crystal & case & functional & remark & net Ru deposition per ALD cycle at 400 °C [atoms/nm²] \\
\hline
thermal ALD of Ru on Ru(0001) from Ru(C2H5)Cp(CO)2, then (CH3)2NNH2 & doses: 10 Pa for 2 s then 100 Pa for 10 s, with 5 s purges & a mean-field microkinetic model on RPBE//rev-vdW-DF2 (worse than guessing on published processes) & this model missed its lab check; the model has no sink for the precursor's carbon, so any that stays limits growth; self-limited growth & 0.35 \\